Task: estimate the r2SCAN result for O interstitial (O_i) near the interface, m-HfO2(001) on a-SiO2 (2.3 Å into the monoclinic HfO2 from interface 2, bonded to 3 Hf at charge 0, bonded to 3 Hf at charge -2) (remark: one site in one model; the defect moves or rebonds away from this site; its depth differs with its charge; the same calculation in HSE06 missed its lab check).
Answer: E(0/-2) − E_v, m-HfO2 1.31 eV